Computed values

According to r2SCAN+rVV10, Eu2AsSe (space group P4/mmm, #123) has a share of the equilibrium shape on {001} of 33 %.
According to r2SCAN+rVV10, TlLaTe4 (space group P4/nbm) (face: (0 0 1)) has a share of the equilibrium shape on {001} of 36 %.
According to r2SCAN meta-GGA, zirconium silicon sulfide (space group P4/nmm, #129) (face: (0 0 1)) has a share of the equilibrium shape on {001} of 63 %.
According to r2SCAN meta-GGA, matlockite-type europium(III) oxychloride has a share of the equilibrium shape on {001} of 67 %.
According to r2SCAN meta-GGA, matlockite-type calcium hydride chloride (face: (0 0 1)) has a share of the equilibrium shape on {001} of 66 %.
According to r2SCAN meta-GGA, U2RhC2 (space group I4/mmm) has a share of the equilibrium shape on {001} of 13 %.